First-principles data

Task: estimate the GGA-PBEsol result for Ge substituting for Mo in 3R-MoS2 (R3m) (1 in 16) (remark: doubtful).
Answer: total spin magnetic moment of the cell 0.415 μ_B and largest local magnetic moment (spin contribution) 0.057 μ_B

Task: estimate the MACE-MPA-0 (machine-learned potential) result for a neutral V-on-Se antisite (7-fold site) in V4SbSe8 (I-4m2) (26-atom cell, from the pure elements) (remark: doubtful: a label or description may not fit the structure that was computed).
Answer: defect formation enthalpy ΔH_f 1.0 eV